| compound | case | functional | remark | result |
|---|---|---|---|---|
| hydroxylated monoclinic HfO2(-111), with 2.3 terminal OH, 2.3 bridging OH and 2.3 H2O per nm² | surface Hf atom (bonded to 6 O, and to F of the adsorbate; 1.8 Å below the adsorbate-free surface's top heavy atom; one of 2 alike) beside reacted XeF2 (split into Xe (with no bond to the surface) and 2 × F (on Hf)), coverage 0.76 per nm² | r²SCAN on r²SCAN+rVV10 geometries | other products may be lower | Bader atomic charge q(Hf) in the electronic ground state 2.71 e; q_Bader(Hf) with the core hole (hole charge included) 2.88 e; max–min spread in initial-state Hf 4f7/2 chemical shifts among like atoms 0.35 eV |
| hydroxylated anatase TiO2(001) surface (4.7 terminal OH/nm²) | Hf atom (bonded to 3 N and 5 C) of intact adsorbed HfCp(NMe2)3, coverage = 0.78/nm2 | r²SCAN on r²SCAN+rVV10 geometries | the real surface's full reconstruction is left out; at best metastable, as a reacted form is lower | Bader atomic charge q(Hf) in the electronic ground state 2.27 e; q_Bader(Hf) with the core hole (hole charge included) 2.21 e; increase in the adsorbate's Bader electron population with the core hole (an overestimate of the charge transfer) 0.13 |